Calculated properties

According to PET-OMat-S (machine-learned potential), orthorhombic Al6CoIr5 in Cmmm, #65 (uniaxially strained by +2% along [100]) has an E_strain of 4.639 meV/atom and a uniaxial stress (+ tensile, − compressive) of 5.537 GPa.
At the SCAN level, monoclinic CaCdMg2Se4 in Cm, #8 shows an electron effective mass m* of 0.22 mₑ.
According to DFT-HSE06, monoclinic VTaO5 in P21/m, #11 has a calculated minimum direct band gap of 3.195 eV.
According to HSE06@PBE, orthorhombic ordered AlP0.25As0.75 in Pmm2, #25 ((001) in-plane biaxial strain of +3%, no out-of-plane cell relaxation) has a calculated bandgap of 2.01 eV.